Within PBEsol, a (10-10) film of Sr2LaAg6 (about 14 Å thick ({11-20} on the underlying hexagonal axes), with Au for the outermost Ag) (remark: doubtful) is found to have a D(E) averaged from about 0.2 eV below to about 0.2 eV above E_F of 0.487 states/eV per atom.

Within r²SCAN+D3(BJ)-ATM+SOC, the (110) surface of Ag9Cu (P4/m) (4.5 Å film) (remark: doubtful: the k-mesh, or the interpolation on it, may be too coarse) is found to have a D(E) averaged from about 0.2 eV below to about 0.2 eV above E_F of 0.232 states/eV per atom.

Within LDA, the (110) surface of ZrPdIn2 (Cmcm) (8.1 Å film) is found to have a D(E) averaged from about 0.2 eV below to about 0.2 eV above E_F of 0.586 states/eV per atom.

Within r2SCAN, Hf3 Mo2 Pd1 (#65) is found to have a D(E) averaged from about 0.2 eV below to about 0.2 eV above E_F of 0.953 states/eV per atom.

Within rVV10, a nanosheet of Ag1 Br1 Cl1 (#8) (1 layer) is found to have a D(E) averaged from about 0.2 eV below to about 0.2 eV above E_F of 1.066 states/eV per atom.

a (100)-oriented Cu3 Ni1 Pt2 surface (#12) (11.7 Å film) was studied in vdW-DF-C09 (remark: doubtful: the average over energy may be far from the value at the Fermi level itself, and can even change the other way), where its D(E) averaged from about 0.2 eV below to about 0.2 eV above E_F equals 0.728 states/eV per atom.

Within HSE06, a (001)-oriented Au1 Li2 Sn2 surface (#141) (14.7 Å film) is found to have a D(E) averaged from about 0.2 eV below to about 0.2 eV above E_F of 0.358 states/eV per atom.

Within HSE06, a (11-20)-oriented cobalt monoaluminide surface (#156) (8.0 Å film) is found to have a D(E) averaged from about 0.2 eV below to about 0.2 eV above E_F of 0.228 states/eV per atom, a spin polarization around the Fermi energy of 25.98 % and a largest single-site spin moment (m_max) of 2.053 μ_B.

The (11-20) surface of Ir2InO6 (P-31m) (10.2 Å film) was studied in PBEsol (remark: doubtful: the cells may differ in a second way, such as a distortion that only some of them made, so their differences needn't come from the stated change), where its D(E) averaged from about 0.2 eV below to about 0.2 eV above E_F equals 0.454 states/eV per atom and its largest single-site spin moment (m_max) equals 0.000 μ_B.

Within r2SCAN, the (100) surface of LaAu2GaSn (P4/nmm) (4.5 Å film) is found to have a D(E) averaged from about 0.2 eV below to about 0.2 eV above E_F of 0.624 states/eV per atom.

a (11-20)-oriented C2 P1 Sn1 Ti4 surface (#187) (7.9 Å film) was studied in BEEF-vdW, where its D(E) averaged from about 0.2 eV below to about 0.2 eV above E_F equals 0.483 states/eV per atom.

The (010) surface of CaRhZn (Pnma) (8.7 Å film) was studied in rMS-RPBEl, where its D(E) averaged from about 0.2 eV below to about 0.2 eV above E_F equals 0.392 states/eV per atom.

B2 Mo1 Ni1 (#11) was studied in PBEsol, where its D(E) averaged from about 0.2 eV below to about 0.2 eV above E_F equals 0.258 states/eV per atom, its Hill shear modulus equals 166.7 GPa, its aggregate Young's modulus Y (VRH) equals 423.7 GPa, its Poisson's ratio (Voigt–Reuss–Hill average) equals 0.271, its longitudinal wave velocity of the polycrystalline aggregate equals 8.114 km/s and its speed of sound (shear waves, polycrystal) equals 4.548 km/s.

Nb5 V1 W4 (#123) was studied in r2SCAN, where its D(E) averaged from about 0.2 eV below to about 0.2 eV above E_F equals 0.866 states/eV per atom.

a (100)-oriented Ba1 Ir1 P2 Rh1 surface (#119) (5.9 Å film) was studied in HISS, where its D(E) averaged from about 0.2 eV below to about 0.2 eV above E_F equals 0.276 states/eV per atom.

Within PBEsol, a (001)-oriented film of Cr2 W1 (about 13 Å thick, with V for the outermost Cr) is found to have a D(E) averaged from about 0.2 eV below to about 0.2 eV above E_F of 0.857 states/eV per atom, a spin polarization around the Fermi energy of 11.61 % and a largest single-site spin moment (m_max) of 1.211 μ_B.

Within TM, a nanosheet of Cl6 Li2 Os1 (#148) (2 layers) is found to have a D(E) averaged from about 0.2 eV below to about 0.2 eV above E_F of 0.634 states/eV per atom, a spin polarization around the Fermi energy of -100 % and a largest single-site spin moment (m_max) of 1.471 μ_B.

Within HSE12s, a (100)-oriented Al1 Au1 La1 surface (#44) (4.6 Å film) is found to have a D(E) averaged from about 0.2 eV below to about 0.2 eV above E_F of 0.695 states/eV per atom.

Within HSE06, Cu1 Ti4 Zn1 (#123) is found to have a D(E) averaged from about 0.2 eV below to about 0.2 eV above E_F of 0.477 states/eV per atom.

The (11-20) surface of HfZrB4 (P6/mmm) (4.7 Å film) was studied in PBEsol, where its D(E) averaged from about 0.2 eV below to about 0.2 eV above E_F equals 0.385 states/eV per atom.

Within v2-sregTM, the (110) surface of Hf2MnIn (P4/mmm) (6.6 Å film) is found to have a D(E) averaged from about 0.2 eV below to about 0.2 eV above E_F of 0.820 states/eV per atom.

Within HSE06, a (001)-oriented S4 Sn1 Y5 surface (#87) (11.2 Å film) is found to have a D(E) averaged from about 0.2 eV below to about 0.2 eV above E_F of 0.261 states/eV per atom.

The (10-10) surface of Pd3Ni3Ge2Si (P-62m) (10.7 Å film) was studied in PBEsol, where its D(E) averaged from about 0.2 eV below to about 0.2 eV above E_F equals 0.422 states/eV per atom.

a (110)-oriented Ag4 Au1 surface (#139) (6.1 Å film) was studied in PBEsol (remark: doubtful), where its D(E) averaged from about 0.2 eV below to about 0.2 eV above E_F equals 0.337 states/eV per atom.

In1 Ni2 Y1 (#194) was studied in PBEsol, where its D(E) averaged from about 0.2 eV below to about 0.2 eV above E_F equals 0.700 states/eV per atom, its Hill shear modulus equals 39.80 GPa, its aggregate Young's modulus Y (VRH) equals 106.3 GPa, its single-crystal elastic constant C11 equals 173.7 GPa, its single-crystal elastic constant C12 equals 102.3 GPa and its single-crystal elastic constant C13 equals 75.69 GPa.

Within HSE06, a (001)-oriented Ag4 Cu3 surface (#12) (15.1 Å film) is found to have a D(E) averaged from about 0.2 eV below to about 0.2 eV above E_F of 0.234 states/eV per atom.

Within r²SCAN+SOC, a (100)-oriented Pd1 Ta1 surface (#129) (8.2 Å film) is found to have a D(E) averaged from about 0.2 eV below to about 0.2 eV above E_F of 1.085 states/eV per atom.

C1 In1 Nb1 Ta1 (#187) was studied in r2SCAN, where its D(E) averaged from about 0.2 eV below to about 0.2 eV above E_F equals 0.405 states/eV per atom.

Within r²SCAN+rVV10, a (001)-oriented tetragonal yttrium dicarbide surface (6.1 Å film) is found to have a D(E) averaged from about 0.2 eV below to about 0.2 eV above E_F of 0.278 states/eV per atom.

a (10-10)-oriented Pt2 Rh7 surface (#162) (8.1 Å film) was studied in mBEEF, where its D(E) averaged from about 0.2 eV below to about 0.2 eV above E_F equals 1.645 states/eV per atom.

Fe4Co3Pd (I4/mmm) was studied in HISS, where its D(E) averaged from about 0.2 eV below to about 0.2 eV above E_F equals 0.195 states/eV per atom, its spin polarization around the Fermi energy equals 1.50 % and its largest single-site spin moment (m_max) equals 3.422 μ_B.

Within HSE06, Ag2Sn (I4/mmm) is found to have a D(E) averaged from about 0.2 eV below to about 0.2 eV above E_F of 0.274 states/eV per atom.